DFT results

TiTaAlC in P-3m1
functional: LDA+SOC
remark: doubtful: it includes the strain energy of another functional's geometry
energy per atom referenced to the P63mc structure: 32.90 meV/atom

TlHCl in I4/mmm
functional: r²SCAN
formation energy from the elements: -0.76 eV/atom

EuIr2Ge2 in I4/mmm, lattice parameters set to CaIr2Ge2 values
functional: r²SCAN
remark: without LO-TO splitting
top zone-centre optical mode: 277 cm^-1

YVCu2Te4 in P2/m
functional: HSE
magnetization M: 0.25 μB/atom